Calculated properties

| compound | space group | case | functional | remark | result |
|---|---|---|---|---|---|
| hydroxylated α-Al2O3(0001), with 15.3 bridging OH per nm² | - | reaction O-H* + W(NtBu)2(NMe2)2 → O-W(NtBu)2(NMe2)* + HNMe2 (first ligand exchange), 1.37 nm² cell | transition-state theory on r2SCAN+rVV10 | this method missed its lab check on barriers; a lower path may exist | log10 of the rate coefficient in s⁻¹ for crossing the barrier out of the adsorbed state at 100 °C 2.6; log10 of the rate coefficient in s⁻¹ for crossing the barrier out of the adsorbed state at 200 °C 4.5; log10 of the rate coefficient in s⁻¹ for crossing the barrier out of the adsorbed state at 300 °C 5.7; log10 of the rate coefficient in s⁻¹ for crossing the barrier out of the adsorbed state at 400 °C 6.5 |
| gaseous InMe(SiH3)⁺ | - | singlet, cation of: methyl(silyl)indium | ωB97X-D3(BJ) | - | zero-point vibrational energy (ZPVE) 1.654 eV |
| low-density non-crystalline InGaZnO4 (mass density 4.75 g/cm³) | - | O atom (of a hydroxyl; neighbours Ga at 1.87 Å (which has 4 O), Ga at 1.90 Å (4 O); H at 1.000 Å; 1.0 Å from the defect) at interstitial H (charge +1; as a hydroxyl; nearest metals Ga at 2.5 Å, Ga at 2.5 Å, Zn at 2.6 Å, In at 2.9 Å and In at 3.2 Å) | HSE06 ΔSCF on r2SCAN geometries | a learned potential made the glass; the structure isn't a minimum in HSE06; without the cell's charged background, about 0.2 eV higher per unit of positive charge | ΔBE(O 1s) relative to the O mean in the defect-free film 2.07 eV |
| polar orthorhombic (Pca21) ZrO2 with Ca on 3.12% of the cation sites and compensating vacancies on 1.56% of the O sites | - | (001) film at 0% biaxial strain, one quasi-random Zr31CaO63 cell | r²SCAN | not checked against measurements | a-axis lattice parameter 5.288 Å; lattice constant b 5.076 Å; c 5.117 Å |
| GaAs(110) surface with every topmost Ga capped by one OH and every topmost As by one H | - | Hf atom (in C6H18HfN3; bonded to 3 N, and to O of the surface) of the adsorbed product of the step O-H* + Hf(NMe2)4 → O-Hf(NMe2)3* + HNMe2, coverage 0.74 per nm² | r2SCAN+rVV10 | the surface is metastable, as it has a lower form; the product may have lower forms | shortest Hf–N bond 2.03 Å; longest Hf-N bond distance 2.07 Å; length of the Hf-O bond to the substrate 1.95 Å; height above the topmost non-hydrogen atom of the adsorbate-free surface 1.8 Å |
| bare Ru(0001) | - | surface Ru atom (bonded to 9 Ru, and to N and Hf of the adsorbate; 0.1 Å above the adsorbate-free surface's top heavy atom; one of 2 alike) beside the adsorbed product of the step Hf(NMe2)4 → Hf(NMe2)3* + NMe2*, coverage 0.99 per nm² | PBEsol ΔSCF on r2SCAN+rVV10 geometries | its lab check passed, but had no case like this; the product may have lower forms | Ru 3d5/2 core-electron binding energy (CEBE) from E_F on a scale anchored to one measured line 279.83 eV; ruthenium 3d5/2 core-electron binding energy shift (ΔCEBE) from the same level in the substrate -0.16 eV |
| Zn/Zr co-doped zinc-blende AlN (25% Zn and 25% Zr, as fractions of cation sites) | - | stress-free, one quasi-random Al24Zn12Zr12N48 cell | LDA | not checked against measurements | a-axis lattice parameter 4.531 Å |
| amorphous In-Zn oxide (In:Zn = 1:3) | - | O vacancy (charge +1; the missing O was bonded to 4 Zn; nearest metals Zn at 1.7 Å, Zn at 2.0 Å, Zn at 2.4 Å, Zn at 2.5 Å and Zn at 3.4 Å) | LAK on r2SCAN geometries | not checked against measurements; a learned potential made the glass; this form is never the stable one in HSE06 | square root of the second central moment of the full EPR spectrum due to In, Ga and H hyperfine interactions 14.9 mT; square root of the second central moment of the full EPR spectrum due to In, Ga and H hyperfine interactions without the nucleus contributing most 8.1 mT; fractional spin participation ratio in a supercell of approximately 150 atoms 0.073 |
| 8-formula-unit perovskite BaTiO3 cell containing 2 La in place of Ba and 1 vacant Ba site | - | lowest arrangement found, stress-free, space group Cm, pseudocubic axes a ≤ b ≤ c | LDA | not checked against measurements; functionals disagree on how polar it is; includes local shifts around the defects | mean polar off-centring of titanium along the a axis 0.036 Å; avg. Ti polar shift ∥ b 0.022 Å; average polar shift of Ti in the c direction 0.022 Å |
| free-standing (011) slab of polar orthorhombic (Pca21) HfO2 with 8 cation layers | - | polar axis c, with 3 NH3 taken up on each face per 37 Å² cell | PBEsol on r2SCAN+rVV10 geometries | not checked against measurements; includes the effect of the field from its faces' net charge | surface excess energy per unit area relative to the parent crystal and gaseous NH3 at 0 K, averaged over both sides 0.424 J/m^2; excess energy over the bulk monoclinic (P21/c) polymorph and free NH3 molecules at 0 K 182.7 meV per cation |
| the gas-phase dissociative ionization e⁻ + IrCp(py) → IrCp⁺ + pyridine + 2 e⁻ | - | py: pyridine | r2SCAN-D4//ωB97X-D3(BJ) | not checked against measurements | thermodynamic threshold (T = 0 K) 10.13 eV |
| quartz (silicon dioxide) | P3_221 | C–Li complex (C(O)–Li(i)), charge 0, C1 symmetry, local vibrational mode: the 2nd highest of 2 found about its light atoms, in a phonon gap | PBEsol at r2SCAN's lattice | its lab check passed, but had no case like this; further local modes may be missing; may lie within the host's longitudinal optical band | ν_harm 889 cm^-1 |
| gas-phase conversion of WF6 to WF5I via protonolysis by HI with release of HF | - | - | ωB97M-V//ωB97X-D3(BJ) | this method missed its lab check on activation energies; part of the path wasn't followed, so the barrier may be higher | activation enthalpy at 298 K relative to the separated reactants on the singlet surface 128.9 kJ mol⁻¹ |
| β-Si3N4(0001) with 6.0 NH2/nm² and 6.0 NH/nm² | - | band of the wag of NH2 bonded to Hf and Si (mixed with the Si-N stretch of NH2 bonded to Hf and Si; the lower in wavenumber of 2 such; one mode per cell) at the reacting site after the step N-H* + Hf(OMe)4 → N-Hf(OMe)3* + MeOH, 1.5 nm² cell | rev-vdW-DF2 | not checked against measurements; the product may have lower forms | surface-normal component of the infrared intensity per cell 2.6 km/mol |
| boron nitride | F-43m | S atom occupying a N lattice site, charge +1 | r²SCAN | such values missed their lab check | initial-state N 1s core-level binding-energy shift relative to the perfect crystal, averaged over 12 atoms 2.6 Å from the defect center 0.84 eV |
| wz-AlN:Mg,Zr with 16.7% Mg and 16.7% Zr as percentages of all cation sites | - | (0001) film at -3% biaxial strain, one quasi-random Al32Mg8Zr8N48 cell | r2SCAN+rVV10 | not checked against measurements | a-axis lattice parameter 3.146 Å; c 5.181 Å |
| perovskite SrTiO3 with 2 substitutional Sc_Ti and 1 V_O in 8 formula units | - | lowest arrangement found, stress-free, space group P1, pseudocubic axes a ≤ b ≤ c, single domain at 0 K and fixed strain | GGA-PBEsol | the same calculation in r2SCAN+rVV10 missed its lab check; a very soft mode makes the permittivity uncertain along one axis; the cell is polar, so this may be a frozen ferroelectric's response; omits the quantum motion that keeps real SrTiO3 non-polar | lowest principal value of the static dielectric constant κ 64.1; second-largest eigenvalue of the total (electronic + ionic) dielectric tensor 117; static dielectric constant ε_s (largest principal component) 183 |
| reaction SiHCH3* → CH3* + SiH* on Si/Ti-terminated C54-TiSi2(131) (axes a < b < c) | - | - | harmonic transition-state theory on r2SCAN+rVV10//rev-vdW-DF2 | the same calculation in rev-vdW-DF2 missed its lab check on barriers | log₁₀ of the forward rate constant k_f (s⁻¹) at 200 °C 4.3; log₁₀ of the forward rate constant k_f (s⁻¹) at 300 °C 5.8; log₁₀ of the forward rate constant k_f (s⁻¹) at 400 °C 6.8; log10(k_rev/s⁻¹) at 300 °C, per site at unit coverages 8.5 |
| bare W(110) | - | MoCl5 adsorbed on a full inhibitor layer of butyl(dimethylamino)dimethylsilane (bound by SiMe2(nBu)(NMe2) → SiC8H20N* + ½ H2; 2.0 per nm²), less one molecule per cell,, 1.48 nm² cell | r2SCAN+rVV10 | - | d(Cl_ads–W_surf), shortest 2.48 Å; d(Mo_ads–W_surf), shortest 2.55 Å; precursor Mo height relative to the top of the undisturbed layer (highest heavy atom) -2.9 Å; total Bader charge of the adsorbed molecule -2.03 e |
| one copper adatom on a 1×1 commensurate tungsten overlayer two atomic layers thick on Ta(110) | - | - | transition-state theory on RPBE with r2SCAN+rVV10's prefactor | not checked against measurements; the added element's arrangement is assumed | k_hop per path along the easiest direction (T = 25 °C) 7.1e+06 s⁻¹; k_hop per path along the easiest direction (T = 100 °C) 7.1e+07 s⁻¹; k_hop per path along the easiest direction (T = 250 °C) 9.8e+08 s⁻¹; k_hop per path along the easiest direction (T = 400 °C) 4.2e+09 s⁻¹ |
| reaction Ir(MeCp)(chd)* → Ir(cyclo[CH2CHCHCHCHCH])(MeCp)* + H* on Ir(211) | - | chd: 1,3-cyclohexadiene | RPBE//rev-vdW-DF2 | this method puts whole depositions too far uphill; a pose with a barely broken bond is lower | surface reaction energy ΔE, each adsorbate in its own cell -1.25 eV |
| one Ga atom on free-standing graphene with a divacancy rebuilt as three pentagons and three heptagons | - | where it lands | r2SCAN+rVV10 | this method missed its lab check | perpendicular distance from the mid-plane of the sheet 2.16 Å |
| the gas-phase reaction Sb(NMe2)3 + H2O → Sb(NMe2)2(OH) + HNMe2 | - | - | PBE0-D3(BJ) | - | size of the imaginary frequency along the reaction coordinate at the transition state 854 cm^-1; transition-state O-H bond length (bond being broken) 1.275 Å; transition-state Sb-N bond length (bond being broken) 2.198 Å; interatomic distance between nitrogen and hydrogen in the transition state, for the bond that forms 1.211 Å; interatomic distance between antimony and oxygen in the transition state, for the bond that forms 2.498 Å |
| loss of I from Al(CH3CH(CH2)CH3)2I* to form Al(CH3CH(CH2)CH3)2* + I* on the Al3Sc(111) facet with a mixed aluminum–scandium top layer | - | - | harmonic transition-state theory on r2SCAN+rVV10//rev-vdW-DF2 | the same calculation in rev-vdW-DF2 missed its lab check on barriers; an adsorbate has partly split | log₁₀ of the forward rate constant k_f (s⁻¹) at 200 °C 11.6; log₁₀ of the forward rate constant k_f (s⁻¹) at 300 °C 11.7; log₁₀ of the forward rate constant k_f (s⁻¹) at 400 °C 11.8 |
| baddeleyite (zirconium dioxide) | - | Ga atom occupying a Zr lattice site, in its lowest form at each charge | r²SCAN | not checked against measurements | P_min (q = -1, E_F at VBM), lowest principal value of the elastic dipole tensor P_ij (P > 0 for expansion) -10.1 eV; median eigenvalue of P_ij for q = -1 and E_F = E_v (positive = lattice expansion) -1.9 eV; elastic dipole tensor, max. principal value (q = -1, E_F at VBM, > 0 for expansion) 1.7 eV |
| gas-phase dissociation GaH(OMe)2⁻ → GaH(OMe) + OCH3⁻ | - | - | ωB97M-V//ωB97X-D3(BJ) | not checked against measurements | fragmentation energy at 0 K 2.70 eV |
| ZrO2 in the tetragonal P42/nmc phase with 6.25% silicon substitution on the cation sublattice | - | clamped to the polar phase's (111) plane at +2% biaxial strain, in its own lowest orientation, one quasi-random Zr30Si2O64 cell | LDA | the same calculation in r2SCAN+rVV10 missed its lab check; the tetragonal cell is distorted, and is tetragonal only on average | E_rel (reference: monoclinic film) -48.4 meV per formula unit |
| vanadium aluminum carbide | P6_3/mmc | migration of the Al vacancy, self-diffusion | PBEsol on r2SCAN geometries | not checked against measurements; activation energies built on it missed their lab check | activation energy for migration within the (001) plane 0.78 eV |
| aluminum nitride | - | Ge atom occupying an Al lattice site, charge +1, atom: Al with 4 N at 1.87 to 1.92 Å, 3.1 Å from the defect | r²SCAN | - | ground-state partial charge on aluminum from Bader analysis 2.41 e; Al Bader charge variation ΔQ with respect to the perfect lattice 0.00 e |
| (CH3)2NNH2 adsorbate on Rh(111) | - | - | rev-vdW-DF2 | this method missed its lab check | adsorption energy ΔE_ads (exothermic negative) -1.70 eV; ΔE_f (vs. CH4(g), NH3(g), H2(g)) 1.69 eV |
| transition state for protolytic elimination of HF from NbF5 + (CH3)3CNH2 to form Nb((CH3)3CNH)F4 in the gas phase | - | singlet path | ωB97X-D3(BJ) | - | imaginary frequency magnitude 111 cm^-1; Hirshfeld charge of the first reactant fragment -0.12 e |
| tetragonal P42/nmc ZrO2 with Mg and Mo substituting 3.12% and 3.12% of the cations, respectively | - | stress-free, one quasi-random Zr30MgMoO64 cell | LDA | not checked against measurements | one third of the trace of the optical dielectric tensor 5.61 |